Calculated properties

1. La2Pd2Pb (P4/mbm, #127), r2SCAN-optimized geometry: r2SCAN with spin–orbit coupling + Boltzmann transport with a constant mean free path (remark: not checked against measurements) orbital contribution to the transverse MR ratio (3-axis avg., B·λ = 100 T·nm) 2.6 %, orbital contribution to the transverse MR ratio (3-axis avg., B·λ = 1000 T·nm) 56 %, orbital Δρ_∥/ρ_0 averaged over three axes at Bℓ = 100 T·nm 0.61 %, orbital Δρ_∥/ρ_0 averaged over three axes at Bℓ = 1000 T·nm 6.6 %
2. h-ZrRuAs, r2SCAN-optimized geometry: PBEsol + Boltzmann transport with a constant mean free path (remark: not checked against measurements) orbital contribution to the transverse MR ratio (3-axis avg., B·λ = 100 T·nm) 2.9 %, orbital contribution to the transverse MR ratio (3-axis avg., B·λ = 1000 T·nm) 65 %, orbital Δρ_∥/ρ_0 averaged over three axes at Bℓ = 100 T·nm 1.4 %, orbital Δρ_∥/ρ_0 averaged over three axes at Bℓ = 1000 T·nm 29 %
3. LiGe (I4_1/a, #88), r2SCAN-optimized geometry: LAK + Boltzmann transport with a constant mean free path (remark: not checked against measurements; its Fermi surface is small, so slight doping could change this greatly) orbital contribution to the transverse MR ratio (3-axis avg., B·λ = 100 T·nm) 4.6 %, orbital contribution to the transverse MR ratio (3-axis avg., B·λ = 1000 T·nm) 240 %, orbital Δρ_∥/ρ_0 averaged over three axes at Bℓ = 100 T·nm 1.3 %, orbital Δρ_∥/ρ_0 averaged over three axes at Bℓ = 1000 T·nm 15 %
4. T′-La2PdO4, r2SCAN-optimized geometry: r2SCAN with spin–orbit coupling + Boltzmann transport with a constant mean free path (remark: not checked against measurements; it has a gap, or nearly one, in some functional, so may be no metal) orbital contribution to the transverse MR ratio (3-axis avg., B·λ = 100 T·nm) 0.77 %, orbital contribution to the transverse MR ratio (3-axis avg., B·λ = 1000 T·nm) 33 %, orbital Δρ_∥/ρ_0 averaged over three axes at Bℓ = 100 T·nm 0.64 %, orbital Δρ_∥/ρ_0 averaged over three axes at Bℓ = 1000 T·nm 11 %
5. LaPt2Si2 (P4/nmm, #129), r2SCAN-optimized geometry: PBEsol + Boltzmann transport with a constant mean free path (remark: not checked against measurements) orbital contribution to the transverse MR ratio (3-axis avg., B·λ = 100 T·nm) 2.8 %, orbital contribution to the transverse MR ratio (3-axis avg., B·λ = 1000 T·nm) 62 %, orbital Δρ_∥/ρ_0 averaged over three axes at Bℓ = 100 T·nm 1.0 %, orbital Δρ_∥/ρ_0 averaged over three axes at Bℓ = 1000 T·nm 16 %
6. SrCa2In2Ge (Cmcm, #63), structure optimized with r2SCAN, axes chosen so that c > b > a: LAK + Boltzmann transport with a constant mean free path (remark: not checked against measurements) orbital contribution to the transverse MR ratio (3-axis avg., B·λ = 100 T·nm) 0.75 %, orbital contribution to the transverse MR ratio (3-axis avg., B·λ = 1000 T·nm) 30 %, orbital Δρ_∥/ρ_0 averaged over three axes at Bℓ = 100 T·nm 0.39 %, orbital Δρ_∥/ρ_0 averaged over three axes at Bℓ = 1000 T·nm 15 %
7. NaPd3Si2 (Imm2, #44), r2SCAN-relaxed structure, c < a < b: HSE06 + Boltzmann transport with a constant mean free path (remark: not checked against measurements) orbital contribution to the transverse MR ratio (3-axis avg., B·λ = 100 T·nm) 1.7 %, orbital contribution to the transverse MR ratio (3-axis avg., B·λ = 1000 T·nm) 56 %, orbital Δρ_∥/ρ_0 averaged over three axes at Bℓ = 100 T·nm 0.58 %, orbital Δρ_∥/ρ_0 averaged over three axes at Bℓ = 1000 T·nm 11 %
8. NiPd2Te2 (Ibam, #72), r2SCAN-relaxed structure, c < a < b: r2SCAN + Boltzmann transport with a constant mean free path (remark: not checked against measurements) orbital contribution to the transverse MR ratio (3-axis avg., B·λ = 100 T·nm) 4.5 %, orbital contribution to the transverse MR ratio (3-axis avg., B·λ = 1000 T·nm) 77 %, orbital Δρ_∥/ρ_0 averaged over three axes at Bℓ = 100 T·nm 1.8 %, orbital Δρ_∥/ρ_0 averaged over three axes at Bℓ = 1000 T·nm 28 %
9. CsCl-type LaIn (Pm-3m), r2SCAN structure: HSE06 + Boltzmann transport with a constant mean free path (remark: not checked against measurements; the lattice has imaginary phonons at 295 K in one or more functionals) orbital contribution to the transverse MR ratio (3-axis avg., B·λ = 100 T·nm) 0.48 %, orbital contribution to the transverse MR ratio (3-axis avg., B·λ = 1000 T·nm) 28 %, orbital Δρ_∥/ρ_0 averaged over three axes at Bℓ = 100 T·nm 0.11 %, orbital Δρ_∥/ρ_0 averaged over three axes at Bℓ = 1000 T·nm 3.1 %
10. RhSn2 (Cmce), r2SCAN structure, axes b < c < a: LAK + Boltzmann transport with a constant mean free path (remark: not checked against measurements) orbital contribution to the transverse MR ratio (3-axis avg., B·λ = 100 T·nm) 4.6 %, orbital contribution to the transverse MR ratio (3-axis avg., B·λ = 1000 T·nm) 110 %, orbital Δρ_∥/ρ_0 averaged over three axes at Bℓ = 100 T·nm 2.4 %, orbital Δρ_∥/ρ_0 averaged over three axes at Bℓ = 1000 T·nm 32 %
11. Y5Al3C4 (P4/mbm, #127), r2SCAN-optimized geometry: HSE06 + Boltzmann transport with a constant mean free path (remark: not checked against measurements) orbital contribution to the transverse MR ratio (3-axis avg., B·λ = 100 T·nm) 1.3 %, orbital contribution to the transverse MR ratio (3-axis avg., B·λ = 1000 T·nm) 34 %, orbital Δρ_∥/ρ_0 averaged over three axes at Bℓ = 100 T·nm 0.36 %, orbital Δρ_∥/ρ_0 averaged over three axes at Bℓ = 1000 T·nm 7.2 %
12. Heusler YPd2Pb, r2SCAN-optimized geometry: HSE06 + Boltzmann transport with a constant mean free path (remark: not checked against measurements; the lattice has imaginary phonons at 295 K in one or more functionals) orbital contribution to the transverse MR ratio (3-axis avg., B·λ = 100 T·nm) 1.7 %, orbital contribution to the transverse MR ratio (3-axis avg., B·λ = 1000 T·nm) 42 %, orbital Δρ_∥/ρ_0 averaged over three axes at Bℓ = 100 T·nm 1.3 %, orbital Δρ_∥/ρ_0 averaged over three axes at Bℓ = 1000 T·nm 29 %
13. CaAu5 (F-43m), r2SCAN structure: r2SCAN + Boltzmann transport with a constant mean free path (remark: not checked against measurements) orbital contribution to the transverse MR ratio (3-axis avg., B·λ = 100 T·nm) 1.9 %, orbital contribution to the transverse MR ratio (3-axis avg., B·λ = 1000 T·nm) 44 %, orbital Δρ_∥/ρ_0 averaged over three axes at Bℓ = 100 T·nm 1.3 %, orbital Δρ_∥/ρ_0 averaged over three axes at Bℓ = 1000 T·nm 29 %
14. BaNiSn3 (I4mm), r2SCAN structure: r2SCAN with spin–orbit coupling + Boltzmann transport with a constant mean free path (remark: not checked against measurements) orbital contribution to the transverse MR ratio (3-axis avg., B·λ = 100 T·nm) 2.1 %, orbital contribution to the transverse MR ratio (3-axis avg., B·λ = 1000 T·nm) 50 %, orbital Δρ_∥/ρ_0 averaged over three axes at Bℓ = 100 T·nm 1.1 %, orbital Δρ_∥/ρ_0 averaged over three axes at Bℓ = 1000 T·nm 19 %
15. BaNi2P2 (I4/mmm), r2SCAN structure: PBEsol + Boltzmann transport with a constant mean free path (remark: not checked against measurements) orbital contribution to the transverse MR ratio (3-axis avg., B·λ = 100 T·nm) 0.93 %, orbital contribution to the transverse MR ratio (3-axis avg., B·λ = 1000 T·nm) 32 %, orbital Δρ_∥/ρ_0 averaged over three axes at Bℓ = 100 T·nm 0.25 %, orbital Δρ_∥/ρ_0 averaged over three axes at Bℓ = 1000 T·nm 9.5 %
16. TaCoB2 (Pnma, #62), structure optimized with r2SCAN, axes chosen so that c > a > b: r2SCAN + Boltzmann transport with a constant mean free path (remark: not checked against measurements) orbital contribution to the transverse MR ratio (3-axis avg., B·λ = 100 T·nm) 2.9 %, orbital contribution to the transverse MR ratio (3-axis avg., B·λ = 1000 T·nm) 87 %, orbital Δρ_∥/ρ_0 averaged over three axes at Bℓ = 100 T·nm 0.91 %, orbital Δρ_∥/ρ_0 averaged over three axes at Bℓ = 1000 T·nm 16 %
17. Nb5Ga13 (Cmmm), r2SCAN structure, axes c < a < b: r2SCAN with spin–orbit coupling + Boltzmann transport with a constant mean free path (remark: not checked against measurements) orbital contribution to the transverse MR ratio (3-axis avg., B·λ = 100 T·nm) 3.1 %, orbital contribution to the transverse MR ratio (3-axis avg., B·λ = 1000 T·nm) 91 %, orbital Δρ_∥/ρ_0 averaged over three axes at Bℓ = 100 T·nm 0.93 %, orbital Δρ_∥/ρ_0 averaged over three axes at Bℓ = 1000 T·nm 16 %
18. CaAu4Cd2 (I4/mmm, #139), r2SCAN-optimized geometry: LAK + Boltzmann transport with a constant mean free path (remark: not checked against measurements) orbital contribution to the transverse MR ratio (3-axis avg., B·λ = 100 T·nm) 3.4 %, orbital contribution to the transverse MR ratio (3-axis avg., B·λ = 1000 T·nm) 63 %, orbital Δρ_∥/ρ_0 averaged over three axes at Bℓ = 100 T·nm 2.3 %, orbital Δρ_∥/ρ_0 averaged over three axes at Bℓ = 1000 T·nm 27 %
19. Heusler Rh2CuSn, r2SCAN-optimized geometry: r2SCAN + Boltzmann transport with a constant mean free path (remark: not checked against measurements) orbital contribution to the transverse MR ratio (3-axis avg., B·λ = 100 T·nm) 0.41 %, orbital contribution to the transverse MR ratio (3-axis avg., B·λ = 1000 T·nm) 16 %, orbital Δρ_∥/ρ_0 averaged over three axes at Bℓ = 100 T·nm 0.071 %, orbital Δρ_∥/ρ_0 averaged over three axes at Bℓ = 1000 T·nm 1.7 %
20. CsCl-type CaTl, r2SCAN-optimized geometry: PBEsol + Boltzmann transport with a constant mean free path (remark: not checked against measurements) orbital contribution to the transverse MR ratio (3-axis avg., B·λ = 100 T·nm) 1.5 %, orbital contribution to the transverse MR ratio (3-axis avg., B·λ = 1000 T·nm) 29 %, orbital Δρ_∥/ρ_0 averaged over three axes at Bℓ = 100 T·nm 0.41 %, orbital Δρ_∥/ρ_0 averaged over three axes at Bℓ = 1000 T·nm 4.8 %
21. C15 CsBi2, r2SCAN-optimized geometry: PBEsol + Boltzmann transport with a constant mean free path (remark: not checked against measurements; without dispersion, so weakly bound layers or chains may lie too far apart) orbital contribution to the transverse MR ratio (3-axis avg., B·λ = 100 T·nm) 3.3 %, orbital contribution to the transverse MR ratio (3-axis avg., B·λ = 1000 T·nm) 74 %, orbital Δρ_∥/ρ_0 averaged over three axes at Bℓ = 100 T·nm 2.3 %, orbital Δρ_∥/ρ_0 averaged over three axes at Bℓ = 1000 T·nm 46 %
22. Ti2ReB2 (P4/mbm, #127), r2SCAN-optimized geometry: LAK + Boltzmann transport with a constant mean free path (remark: not checked against measurements) orbital contribution to the transverse MR ratio (3-axis avg., B·λ = 100 T·nm) 1.3 %, orbital contribution to the transverse MR ratio (3-axis avg., B·λ = 1000 T·nm) 39 %, orbital Δρ_∥/ρ_0 averaged over three axes at Bℓ = 100 T·nm 0.52 %, orbital Δρ_∥/ρ_0 averaged over three axes at Bℓ = 1000 T·nm 5.9 %
23. Hf2NiP (P21/m), r2SCAN structure, axes b < a < c: r2SCAN with spin–orbit coupling + Boltzmann transport with a constant mean free path (remark: not checked against measurements) orbital contribution to the transverse MR ratio (3-axis avg., B·λ = 100 T·nm) 1.7 %, orbital contribution to the transverse MR ratio (3-axis avg., B·λ = 1000 T·nm) 45 %, orbital Δρ_∥/ρ_0 averaged over three axes at Bℓ = 100 T·nm 0.73 %, orbital Δρ_∥/ρ_0 averaged over three axes at Bℓ = 1000 T·nm 19 %
24. Mn5Si3-type Y5Si3, r2SCAN-optimized geometry: LAK + Boltzmann transport with a constant mean free path (remark: not checked against measurements) orbital contribution to the transverse MR ratio (3-axis avg., B·λ = 100 T·nm) 2.0 %, orbital contribution to the transverse MR ratio (3-axis avg., B·λ = 1000 T·nm) 38 %, orbital Δρ_∥/ρ_0 averaged over three axes at Bℓ = 100 T·nm 0.73 %, orbital Δρ_∥/ρ_0 averaged over three axes at Bℓ = 1000 T·nm 10 %
25. BaPdSi3 (I4mm, #107), r2SCAN-optimized geometry: LAK + Boltzmann transport with a constant mean free path (remark: not checked against measurements) orbital contribution to the transverse MR ratio (3-axis avg., B·λ = 100 T·nm) 1.2 %, orbital contribution to the transverse MR ratio (3-axis avg., B·λ = 1000 T·nm) 35 %, orbital Δρ_∥/ρ_0 averaged over three axes at Bℓ = 100 T·nm 0.61 %, orbital Δρ_∥/ρ_0 averaged over three axes at Bℓ = 1000 T·nm 14 %
26. Li2AuGa (F-43m, #216), r2SCAN-optimized geometry: r2SCAN with spin–orbit coupling + Boltzmann transport with a constant mean free path (remark: not checked against measurements) orbital contribution to the transverse MR ratio (3-axis avg., B·λ = 100 T·nm) 0.34 %, orbital contribution to the transverse MR ratio (3-axis avg., B·λ = 1000 T·nm) 15 %, orbital Δρ_∥/ρ_0 averaged over three axes at Bℓ = 100 T·nm 0.27 %, orbital Δρ_∥/ρ_0 averaged over three axes at Bℓ = 1000 T·nm 8.8 %
27. WGe2 (Pnma, #62), structure optimized with r2SCAN, axes chosen so that c > a > b: PBEsol + Boltzmann transport with a constant mean free path (remark: not checked against measurements) orbital contribution to the transverse MR ratio (3-axis avg., B·λ = 100 T·nm) 3.0 %, orbital contribution to the transverse MR ratio (3-axis avg., B·λ = 1000 T·nm) 81 %, orbital Δρ_∥/ρ_0 averaged over three axes at Bℓ = 100 T·nm 1.1 %, orbital Δρ_∥/ρ_0 averaged over three axes at Bℓ = 1000 T·nm 15 %
28. Ti3O (P-31c), r2SCAN structure: HSE06 + Boltzmann transport with a constant mean free path (remark: not checked against measurements) orbital contribution to the transverse MR ratio (3-axis avg., B·λ = 100 T·nm) 2.3 %, orbital contribution to the transverse MR ratio (3-axis avg., B·λ = 1000 T·nm) 58 %, orbital Δρ_∥/ρ_0 averaged over three axes at Bℓ = 100 T·nm 0.78 %, orbital Δρ_∥/ρ_0 averaged over three axes at Bℓ = 1000 T·nm 15 %
29. Bi2Te3-type In2Te3, r2SCAN-optimized geometry: r2SCAN + Boltzmann transport with a constant mean free path (remark: not checked against measurements; without dispersion, so weakly bound layers or chains may lie too far apart) orbital contribution to the transverse MR ratio (3-axis avg., B·λ = 100 T·nm) 1.3 %, orbital contribution to the transverse MR ratio (3-axis avg., B·λ = 1000 T·nm) 73 %, orbital Δρ_∥/ρ_0 averaged over three axes at Bℓ = 100 T·nm 0.41 %, orbital Δρ_∥/ρ_0 averaged over three axes at Bℓ = 1000 T·nm 13 %
30. LuPb3 (Pm-3m, #221), r2SCAN-optimized geometry: HSE06 + Boltzmann transport with a constant mean free path (remark: not checked against measurements) orbital contribution to the transverse MR ratio (3-axis avg., B·λ = 100 T·nm) 2.9 %, orbital contribution to the transverse MR ratio (3-axis avg., B·λ = 1000 T·nm) 54 %, orbital Δρ_∥/ρ_0 averaged over three axes at Bℓ = 100 T·nm 2.1 %, orbital Δρ_∥/ρ_0 averaged over three axes at Bℓ = 1000 T·nm 29 %
31. BaPdSi (P2_13, #198), r2SCAN-optimized geometry: r2SCAN with spin–orbit coupling + Boltzmann transport with a constant mean free path (remark: not checked against measurements) orbital contribution to the transverse MR ratio (3-axis avg., B·λ = 100 T·nm) 1.6 %, orbital contribution to the transverse MR ratio (3-axis avg., B·λ = 1000 T·nm) 56 %, orbital Δρ_∥/ρ_0 averaged over three axes at Bℓ = 100 T·nm 0.39 %, orbital Δρ_∥/ρ_0 averaged over three axes at Bℓ = 1000 T·nm 7.5 %
32. LaAuSb2 (P4/nmm, #129), r2SCAN-optimized geometry: r2SCAN + Boltzmann transport with a constant mean free path (remark: not checked against measurements; without dispersion, so weakly bound layers or chains may lie too far apart) orbital contribution to the transverse MR ratio (3-axis avg., B·λ = 100 T·nm) 1.8 %, orbital contribution to the transverse MR ratio (3-axis avg., B·λ = 1000 T·nm) 66 %, orbital Δρ_∥/ρ_0 averaged over three axes at Bℓ = 100 T·nm 0.87 %, orbital Δρ_∥/ρ_0 averaged over three axes at Bℓ = 1000 T·nm 12 %